second transition state in the aqueous cleavage of the Si-N bond of Si(OSiH3)(NH2)2-NHSiH3 (a cluster model of silicon oxynitride) by two HF, 3 further explicit waters, etchant at 1 mol/L, its parts already together, associative path; at this point: 2 H transfers / B3LYP-D4/C-PCM / r(Si–N_leaving): 1.720 Å / absolute value of the imaginary frequency: 644 cm⁻¹
In-Zn-O in the amorphous phase (In:Zn at. ratio 1:1), Zn atom (bonded to 4 O; 2.85 Å from the defect) at interstitial H (charge +1; as a hydroxyl; nearest metals Zn at 2.3 Å, Zn at 2.3 Å, Zn at 2.6 Å, Zn at 2.9 Å and In at 3.0 Å) / LAK on r2SCAN geometries (remark: such values missed their lab check; a learned potential made the glass; the sign means little, as η is near 1) / C_Q(⁶⁷Zn): 21.5 MHz
bare W(110), C atom (in CH3; bonded to 3 H, and to 3 W of the surface) of the adsorbed product of the step SiMe3* → SiMe2* + Me* (earlier: SiMe3(NMe2) dissociates at its bond to NMe2), coverage 0.88 per nm² / r2SCAN ΔSCF on r2SCAN+rVV10 geometries (remark: not checked against measurements; the product may have lower forms) / core-level C 1s binding-energy shift (relative to C bonded to 3 H and Si in gaseous SiMe3(NMe2), after adding the adsorbate-free surface's work function): -0.22 eV
Si(100)-(2×1), with one I on each dimer atom, etch step (*Si)2(*SiI)SiI + H2O(g) → (*Si)2SiI(OH) + *SiHI (H2O breaking the Si-Si dimer bond), 1.18 nm² cell / HSE06-D3(BJ)//r2SCAN+rVV10 (remark: includes the strain of a crowded layer; its k-points omit Γ, so the gap may be too wide) / calculated E_g of the thin slab before reaction, surface states included: 1.84 eV / vacuum-aligned HOMO level of the starting slab: -5.86 eV / slab LUMO energy vs. vacuum before the reaction step: -4.01 eV / calculated band gap of the thin slab at the transition state, including surface states: 1.86 eV / calculated post-reaction thin-slab bandgap (products adsorbed, surface states included): 1.88 eV
IrSi in No. 62, isolated 0.83 nm thick (101) slab, 12 atomic layers thick, Ir surface and Si subsurface layers on each side, 0.21 Å apart before relaxation / PBEsol on rescaled r2SCAN geometries (remark: not checked against measurements) / energy ΔE above the bulk crystalline phase (T = 0 K): 0.536 eV atom⁻¹ / energy relative to bulk, normalised to the nominal surface area (T = 0 K): 2.54 J/m²
amine-functionalized monoclinic HfO2(001) bearing 3.8 bridging NH2 and 3.8 bridging OH groups per square nanometer, surface Hf atom (bonded to 5 O and N, and to Cl of the adsorbate; 1.2 Å below the adsorbate-free surface's top heavy atom) beside reacted Cl2 (split into Cl (on Hf) and Cl (on N)), at a coverage of 0.95/nm² / r2SCAN ΔSCF on r2SCAN+rVV10 geometries (remark: its lab check passed, but had no case like this; the surface is metastable, as it has a lower form; other products may be lower; less sure for a transition metal in a compound) / Hf 4f7/2 binding energy shift relative to the substrate peak: 0.16 eV / Hf 4f7/2 CLS in the initial-state approximation, relative to the substrate peak: 0.11 eV / ΔBE_final(Hf 4f7/2) vs. substrate peak: 0.05 eV
ZrC in No. 225, Cd on the Zr site (CdZr), rich limits from the elemental reference phases or the onset of spontaneous vacancy formation, neglecting secondary compound phases / PBEsol on r2SCAN geometries (remark: not checked against measurements) / Cd impurity formation energy in the Zr-rich limit, referenced to bulk Cd: 6.11 eV / Cd impurity formation energy in the C-rich limit, referenced to bulk Cd: 5.14 eV
a-InGaZnO4 obtained at a quenching rate of 3 K ps⁻¹, O vacancy with one H 2.5 Å away (charge 0; as H on metal; the missing O was bonded to 3 In; the metals nearest to the vacant site are In at 2.1 Å, In at 2.1 Å, In at 2.2 Å, Zn at 2.9 Å and Ga at 3.5 Å) / HSE06 on r2SCAN geometries (remark: not checked against measurements; a learned potential made the glass; it may ionize in a larger cell; this form is never the stable one in HSE06) / standard deviation of the complete electron paramagnetic resonance line shape from hyperfine coupling to indium, gallium and hydrogen nuclei: 165.5 mT / residual In, Ga and H hyperfine-induced ESR width without the dominant nucleus (SD of the full spectrum about its centre): 105.8 mT / fractional spin participation ratio in a supercell of approximately 170 atoms: 0.080